Measurements on unstrained MnAu2 (I4/mmm) find a saturation moment per atom of 1.16 μB (in a saturating field, field-induced ferromagnetic state, above 20 kOe). We ran TPSS on MnAu2 (space group Immm) (on the lattice of MnPt2) and found that its magnetic moment is 1.32 μB/atom. When Rh₂FeAl (space group No. 123) is calculated with r2SCAN meta-GGA, the magnetic moment is 1.09 μB/atom. When AgNi₂Ga (space group No. 123) (lattice fixed to that of PdNi₂Ga) is calculated with HISS (remark: doubtful: it relaxed to a cell whose proportions differ from the given one's by over 8%), the magnetic moment is 0.22 μB/atom. We ran r2SCAN meta-GGA on Fe₃N₂ (space group No. 139) (+0.75% axial strain in the [100] direction) (remark: not the ground state) and found that its magnetic moment is 0.00 μB/atom. We ran DFT (PBEsol) on RuCuBi₂O₆ (space group No. 146) (remark: not the ground state; doubtful: the cell's symmetry or starting geometry may have kept it from a lower structure) and found that its magnetic moment is 0.12 μB/atom. In experiments on unstrained PtNi3 (Cu3Au type, Pm-3m), the saturation moment per atom is 0.415 μB (0 K, ordered state). When L12 PtNi₃ ((001) plane strained biaxially by +1.5%, remaining dimensions unchanged) is calculated with DFT (PBEsol), the magnetic moment is 0.62 μB/atom. We ran PBEsol+U on PrNiSi (space group No. 129) and found that its magnetic moment is 0.77 μB/atom. When Li2MnSnSe4 (space group I-4) (+1.5% biaxial strain in the (001) plane) is calculated with PBEsol+U+SOC, the magnetic moment is 0.00 μB/atom. We ran PBEsol+SOC on B-type gadolinium(III) oxide and found that its magnetic moment is 2.78 μB/atom. When anti-ThCr2Si2-type Er₂BiO₂ (space group No. 139) is calculated with LDA+U, the magnetic moment is 1.19 μB/atom. When CrCuTe4 (space group P2/m) (+3% biaxial strain in the (100) plane) is calculated with DFT (PBEsol), the magnetic moment is 0.44 μB/atom. When WCu₃ (space group No. 221) (lattice fixed to that of WRu₃) is calculated with N12, the magnetic moment is 0.00 μB/atom.